Simulation summary

* lithium gallium telluride (#155): r²SCAN+rVV10 total magnetic moment per atom 0.00 μ_B/atom
* Ca-Pd-Ag compound Ca₅Pd₂₄Ag₃ (#35), (010) surface: DFT (r2SCAN) surface energy γ 1.39 J/m²
* Zn24Be7SiTe32 (P-43m): HSEsol formation energy -0.51 eV atom⁻¹
* Rh-Pt compound RhPt (#166), V_{Pt} (q = 0): r²SCAN with the RPA's correction RPA-corrected E_f(V_Pt) 1.34 eV
* CoHf₃Te₆ (cobalt hafnium telluride) (#148): DFT (r2SCAN) formation energy -0.80 eV atom⁻¹
* YUO₄ (yttrium uranium oxide) (#70): DFT (r2SCAN) volume 12.9 A^3/atom
* Cs₁₂Br₁₃ (cesium bromide) (#10): r²SCAN+rVV10 D_calc 4.26 g/cm3, formation energy with respect to competing phases 22 meV/atom, cohesive energy per atom 3.11 eV atom⁻¹
* zinc pyroarsenate (#14): hybrid DFT (HSE06) theoretical bandgap 4.22 eV
* K₈OSe₃ (#139): SCAN D_calc 2.40 g/cm3
* BaSrCdTe3 (Pnma): hybrid DFT (HSE06) theoretical smallest direct band-gap energy Eg,dir 2.33 eV, theoretical electronic band gap Eg with SOC included 2.08 eV
* Cs-Pt compound CsPt₄ (#194): DFT (PBEsol) formation energy 0.10 eV atom⁻¹
* Ti-Fe-Co compound TiFe₄Co₄ (#139), (332) surface: DFT (r2SCAN) surface energy γ 2.71 J/m²
* MnGeSb₂ (#122), (110) surface: r²SCAN+rVV10 work function φ 4.78 eV
* Rb2O (P42/mnm): r²SCAN+rVV10 formation energy -1.04 eV atom⁻¹; vs experiment: Rb2O (Fm-3m): formation enthalpy = -78.9 kcal/mol (marked doubtful in source)
* Ca₄V₂O₉ (calcium vanadium oxide) (#11): r²SCAN+U bulk modulus B 64 GPa
* TlAgCd₂Se₂S₂ (#42), (001) surface: DFT (r2SCAN) surface energy γ 0.40 J/m²
* AuHf30SbC15TeBr28 (Cm): DFT (r2SCAN) D_calc 7.53 g/cm3, formation energy with respect to competing phases 34 meV/atom, cohesive energy per atom 5.90 eV atom⁻¹, DOS at EF 0.10 per eV per atom
* AgBeAlTe₃ (silver beryllium aluminum telluride) (#9): a search for surface states (r²SCAN+rVV10) theoretical energy range of the band gap covered by surface states 0.06 eV, theoretical energy by which filled surface states extend into the bandgap 0.00 eV, theoretical intrusion of empty surface bands into the bulk gap 0.06 eV
* Mn-Co-Ni-Al compound MnCo₃NiAl₅ (#160): DFT (r2SCAN) total magnetic moment per atom 0.58 μ_B/atom
* HgSi₂O₄ (#164), (0001) surface: DFT (r2SCAN) VBM depth below vacuum 3.43 eV
* CaAg₂Te₂ (calcium silver telluride) (#164): hybrid DFT (HSE06) theoretical smallest direct band-gap energy Eg,dir 1.82 eV, theoretical electronic band gap Eg with SOC included 1.54 eV
* Sr-Mg-Pt compound SrMgPt (#129): DFT (r2SCAN) shear modulus μ 26 GPa, Young's modulus E 67 GPa
* SiC (P21): DFT (r2SCAN) shear modulus μ 179 GPa, Young's modulus E 420 GPa; vs experiment: SiC (4-layer polytype, P63mc): Young's modulus = 440 GPa (ceramic, mixed 4H/6H, powder with 0.22 wt% O, 3.19 g/cm3); SiC (phase not stated): shear modulus = 192 GPa
* LaCuSb₂ (lanthanum copper antimonide) (#129): DFT (r2SCAN) lowest antisite pair formation energy 1.12 eV